DFT results

Task: estimate the r2SCAN result for NaLa2TaS4O2 (space group P1, No. 1).
Answer: static k value 25.5

Q: What does PBEsol give for K3AgC4N4 (space group R3c, No. 161)?
A: The static k value is 5.8.

Task: estimate the r2SCAN result for Ba2Cd2O2SeTe (space group P3m1, No. 156).
Answer: static k value 11.4

Task: estimate the r2SCAN result for CaAgRhH6 (space group F-43m) (-1.5% uniaxial strain along [001]).
Answer: static k value 10.5